- aqueous [Hf(C2H2O3)(OH)2(H2O)3] complex, pentagonal bipyramidal, singlet, ligand bound by 1 alcohol O and 1 carboxyl O; ligand, in any protonation state: glycolate: ωB97M-V/SMD//B3LYP-D4 with no outer waters IAO-derived charge on the hafnium atom 1.70 e, intrinsic atomic orbital charge on the glycolate ligand -1.22 e, mean IAO partial charge on the OH ligands -0.50 e, average IAO charge per water ligand 0.18 e, most positive IAO partial charge among the hydrogen atoms 0.441 e
- diffusion of Ru atoms in bulk Ru: RPBE+D4 (remark: the same calculation in r2SCAN missed its lab check) migration barrier of the Ru vacancy 2.37 eV, migration barrier of the Ru self-interstitial 0.17 eV
- amorphous HfO2 surface with an F coverage of 6.7 nm⁻², reaction Hf(NMe2)3* + F* + Ga(NMe2)3(g) → Hf(NMe2)4* + GaF(NMe2)2(g) at a top Hf atom (originally bonded to 5 F and 1 O), 1.19 nm² cell: RPBE//r2SCAN+rVV10 (remark: not checked against measurements; a state may be metastable; one patch of a glass that a learned potential made; the surface is metastable, as it has a lower form) reaction energy of the ligand's uptake 1.18 eV
- Ni3Al (Pm-3m), Cl migration by the interstitial mechanism, under 1 bar each of HCl and H2, as if the solution stayed dilute and no compound formed: r2SCAN+rVV10 + harmonic transition-state theory on rescaled r2SCAN geometries and vibrations (remark: not checked against measurements; run without spin, though r2SCAN would give the crystal moments; the small cell strains the interstitial, raising its energy; the small cell strains the saddle, raising its energy) log₁₀ of the permeability Φ (atoms m⁻¹ s⁻¹) at 100 °C -66.3, log₁₀ of the permeability Φ (atoms m⁻¹ s⁻¹) at 400 °C -29.1, log₁₀ of the permeability Φ (atoms m⁻¹ s⁻¹) at 800 °C -11.8
- gas-phase DI channel e⁻ + MoF(NH2) → 2e⁻ + Mo(NH2)⁺ + F: PBE0-D3(BJ)//ωB97X-D3(BJ) (remark: not checked against measurements) 0 K thermochemical limit for the reaction 12.23 eV
- an isolated pair of neutral Tc and La atoms, lowest electronic state found, relative to the separate atoms: scalar-relativistic r2SCAN (remark: not checked against measurements) interaction energy at a separation of 0.35 Å 8977.2 eV, interaction energy at a separation of 0.4 Å 6192.7 eV, interaction energy at a separation of 0.45 Å 4459.5 eV, interaction energy at a separation of 0.5 Å 3295.1 eV, interaction energy at a separation of 0.6 Å 1858.1 eV, interaction energy at a separation of 0.7 Å 1068.4 eV
- amorphous Si3N4 with 4.3 NH2 and 4.3 NH per nm², HfCl4 adsorbed on a full inhibitor layer of acetylacetone (enol) (bound by Hacac + NH2* → C5H7O2* + NH3; 3.4 per nm²), 1.16 nm² cell: optB88-vdW//r2SCAN+rVV10 (remark: not checked against measurements; one patch of a glass that a learned potential made; the slab has a lower form) molecular adsorption energy (negative if bound) -1.44 eV
- reaction SiF3(GeH3) + H2O → SiF3(OH) + GeH4 in aqueous solution, undissociated molecules at 1 mol/L in pure water, no explicit solvent: LC-ωPBE-D3(BJ)/SMD//B3LYP-D4 (remark: checked against only a few measurements) reaction Gibbs energy ΔrG at 25 °C -93.2 kJ/mol
- reaction Cu(P(CH3)3)(acac)(g) + 3 Al(CH3)3(g) → CuAl2(s) + Al(acac)(CH3)2(g) + P(CH3)3(g) + 7/3 CH3CCH(g) + 35/6 H2(g), acac: acetylacetonate: ωB97M-V with measured sublimation enthalpies and rev-vdW-DF2's formation energy of the solid (remark: this method missed its lab check) change in enthalpy on reaction, ΔH, at 298 K 3.56 eV
- AlH3 on Ir(111): detailed balance with unit sticking on RPBE//rev-vdW-DF2 (remark: the same calculation in rev-vdW-DF2 missed its lab check on binding energies; a bond is so stretched that an adsorbate may be little more than its pieces) log10 k_des (s⁻¹) at 200 °C -21.3, log10 k_des (s⁻¹) at 300 °C -14.8, log10 k_des (s⁻¹) at 400 °C -10.2
- LiNbO3 (R3c), LiNbO3-type structure, in tension along [10-1-1], other stresses relaxed: DFT (PBEsol) true stress σ at a tensile strain of 12.5% 6.75 GPa
- β-yttrium trifluoride, Sn dopant on an Y site (SnY): r2SCAN with HSE06 band edges (remark: this method missed its lab check on levels) zero-phonon transition energy for hole capture by the q = 0 defect 5.20 eV, structural relaxation energy after a defect of charge 0 captures a hole 2.07 eV, mean energy of the phonons coupled to hole capture by a centre of charge 0 49 meV, lower limit of the Huang-Rhys parameter for hole capture at q = 0 41.8, classical barrier for nonradiative hole capture in charge state 0 1.19 eV, emission bandwidth at room temperature for hole capture by a center of charge 0 0.87 eV
- HfSiO4 (hafnium orthosilicate) (I41/amd, tetragonal), Hf vacancy (VHf), charge -1, spin 1/2, about C1 symmetry, nucleus: O with 1 Si at 1.63 Å and 2 Hf at 2.11 to 2.33 Å, 2.74 Å from the atom with the most spin: hybrid DFT (HSE06) (remark: this charge is never the stable one) smallest-magnitude principal value of the ¹⁷O hyperfine tensor -0.71 MHz, ¹⁷O HFC principal value Aii (second largest in magnitude) -0.84 MHz, ¹⁷O HFC principal value Aii (greatest in magnitude) -18.3 MHz, core-polarisation term of the isotropic ¹⁷O HFCC 4.59 MHz
- dissociative electron attachment to gas-phase Si(NCO)4 producing Si(NCO)3⁻ and NCO: B2GP-PLYP-D3(BJ)//ωB97X-D3(BJ) (remark: not checked against measurements) 0 K thermochemical limit for the reaction 2.61 eV
- amorphous ZrO2/amorphous Al2O3 heterostructure, Zr atom (bonded to 6 O at 1.98 to 2.23 Å; 2.8 Å from the defect's centre; 1.1 Å into the amorphous ZrO2 from the interface) at interstitial H (charge +1; at the interface) in a stack: PBEsol ΔSCF on HSE06 geometries (remark: atoms' shifts narrowly missed their lab check; one small model of the interface) defect-induced shift in the Zr 3d binding energy of the same atom 0.42 eV, Zr 3d initial-state shift referenced to the same atom without the defect 0.40 eV, ΔEB^final(Zr 3d), screening term only, vs. the same atom without the defect 0.02 eV
- amorphous Al2O3 with 7.2 OH per nm², reaction PH3 → PH2* + H* (with the H going to the surface's O), 1.11 nm² cell, gas at 10 Pa: transition-state theory on r2SCAN+rVV10 (remark: this method missed its lab check on sticking probabilities; includes a surface proton's move; one patch of a glass that a learned potential made; other bonds change too; the slab has a lower form) Arrhenius activation energy of the reaction from the adsorbed state at 250 °C 1.25 eV, log10 of the pre-exponential factor for the reaction from the adsorbed state in s⁻¹ at 250 °C 12.3, log10 of the rate constant from the adsorbed state in s⁻¹ at 250 °C 0.2, log10 of the one-way (forward) rate per site in s⁻¹ at 250 °C, with no reverse reaction -6.4
- Ti on the Si site at the (112)[1-10] symmetric tilt grain boundary in C11b WSi2, one solute atom per 0.82 nm²: RPBE (remark: not checked against measurements; the solute relaxes over 1 Å off that site) minimum segregation energy over all sites, relative to a substitutional site in bulk WSi2 (negative if bound) -1.42 eV
- SiH2Br surface species on a TaSi2(10-12) slab with silicon termination: RPBE//rev-vdW-DF2 (remark: the same calculation in rev-vdW-DF2 missed its lab check) ΔEf (vs. SiH4(g), HBr(g), H2(g)) -1.03 eV
- amorphous InGaZnO4 (cooled at 3 K/ps), O atom (bonded to 1 Ga and 2 Zn; 3.06 Å from the defect) at an O vacancy (charge 0; the missing O was bonded to 3 In; nearest metals In at 1.9 Å, In at 2.0 Å, In at 2.1 Å, Zn at 2.9 Å and Ga at 3.4 Å): DFT (r2SCAN) (remark: such values missed their lab check; a learned potential made the glass) ¹⁷O quadrupole coupling constant (C_Q) 5.20 MHz, asymmetry parameter of the nuclear quadrupole interaction 0.28
- NiAl (nickel monoaluminide) (Pm-3m, cubic), P interstitial (P_i), another low site, P next to 4 Ni and 2 Al, 1.41 Å from the nearest ideal Ni site: r2SCAN+rVV10 on rescaled r2SCAN geometries (remark: not checked against measurements) energy above the r2SCAN ground-state configuration (P coordinated by 4 Ni and 4 Al, ZPE not included) 0.00 eV
- surface reaction cyclo[CH(SiCl)CHCHCHCH](ads) → Cp(ads) + SiCl(ads) on Si-terminated MnP-type RhSi(011) (b < a < c setting): RPBE//rev-vdW-DF2 activation barrier relative to the adsorbed reactant 0.51 eV
- amorphous In-Zn mixed oxide with a molar In-to-Zn ratio of 5:1, O atom (bonded to 2 In and 1 Zn at 1.91 to 2.10 Å), defect-free, quenched sample 1: r2SCAN with semicore states (remark: such values missed their lab check; a learned potential made the glass) ¹⁷O quadrupole coupling constant (C_Q) 4.05 MHz
- Ni in place of Ti at the (011) twin boundary in C54-phase TiSi2, 0.88 solute atoms per nm², with a the shortest axis and c the longest: DFT (r2SCAN) (remark: not checked against measurements) segregation energy from the same sort of site in bulk TiSi2 (negative if bound) at the most stable site -0.10 eV
- carbon-doped oxide (SiCOH) with one CH3 per Si (amorphous Si22C22O33H66 model), reaction Si-CH3 + NH3 → Si-NH2 + CH4 of one molecule with one Si-CH3 bond, at one 1.84 Å bond picked for a low transition state, with the attacked Si bonded to 3 O and 1 C, and the leaving C to 3 H and 1 Si at angles of 110°, 111° and 113° to the bond, before the molecule comes: r2SCAN+rVV10 (remark: the glass is a bond-switching model) net charge on the attacked Si by Bader partitioning 3.15 e, partial charge (Bader) on the leaving C -0.77 e
- 8-formula-unit BaZrO3 perovskite supercell with 6 Ca substituted for Ba, one quasi-random cell, stress-free, space group P42mc, pseudocubic axes a ≤ b ≤ c: r2SCAN+rVV10 (remark: not checked against measurements; the perovskite cell's tilts and polarity may come from its cation order; includes local shifts around the defects) mean Zr polar displacement ⟨ua⟩ 0.077 angstrom, average polar displacement of Zr along b 0.000 angstrom, average polar displacement of Zr along c 0.000 angstrom
- the reaction CCCCC* → CCC* + C2* on Ni/Si-terminated NiSi(111): rev-vdW-DF2 C···C distance in the TS, breaking bond 2.01 angstrom, ν‡ (magnitude of the imaginary frequency, fixed slab) 286 cm^-1, net Bader charge of the adsorbate at the transition state -4.21 e, ZPE correction to Ea,fwd -0.07 eV
- otherwise clean silicon (001)-(2×1) surface, reaction H* + H* → H2(g) (recombinative desorption) at neighbouring atoms of two dimers in one row (Si-H and Sn-H), 2.36 nm² cell: r2SCAN+rVV10 ΔZPE‡ -0.10 eV
- splitting of CH2NH* into CH2* and NH* on the NbSi2(10-12) surface with silicon as the outermost layer: RPBE//rev-vdW-DF2 (remark: not checked against measurements; the surface itself rearranges) reaction energy relative to isolated adsorbed species, without coadsorbate interactions -0.92 eV
- ZrO2 (polar orthorhombic Pca2₁) doped with Sr on 3.12% of the cation sublattice and charge-balanced by vacancies on 1.56% of O sites, (111) film at 0% biaxial strain, one quasi-random Zr31SrO63 cell, single domain, axis 1 the long one and 3 along the polarization as counted from fluorite: DFT (r2SCAN) (remark: not checked against measurements) piezoelectric tensor element e33 -1.40 C/m², piezoelectric tensor element e31 -1.74 C/m², piezoelectric tensor element e32 -1.94 C/m², piezoelectric tensor element e15 -0.30 C/m², piezoelectric tensor element e24 0.65 C/m²
- Co(CH2CHCH2)(CO)3 surface species on a CoSi2(111) slab with silicon termination: rev-vdW-DF2 (remark: this method missed its lab check; an adsorbed state has a lower form, perhaps behind a barrier) binding energy to the surface (negative if bound) -0.56 eV, formation energy referenced to solid Co and gas-phase CH4, H2O and H2 8.49 eV
- a regular Ga-O bond near the interface of amorphous Al2O3 on β-Ga2O3(-201), 1.8 Å into the β-Ga2O3 from interface 1, total charge 0, reaction: Ga-O + H2 → Ga-H + H-O: r2SCAN+rVV10 (remark: one path at one site in one model; an end point may not be fully relaxed; the reactants have a lower arrangement; not checked against measurements) energy of the reaction-path starting point relative to the neutral site and H2 at infinite separation 2.06 eV
- amorphous In-Ga mixed oxide with a molar In-to-Ga ratio of 3:1, O atom (bonded to 2 In and 1 Ga; 2.27 Å from the defect) at an O vacancy (charge 0; the missing O was bonded to 3 In and 1 Ga; nearest metals Ga at 1.5 Å, In at 1.8 Å, In at 2.4 Å, In at 3.3 Å and Ga at 3.3 Å): DFT (r2SCAN) (remark: not checked against measurements; a learned potential made the glass; with the core hole its sign may differ) initial-state O 1s binding energy relative to the average for oxygen in the defect-free film -0.05 eV, initial-state ΔBE(O 1s) vs. the same atom without the defect -0.05 eV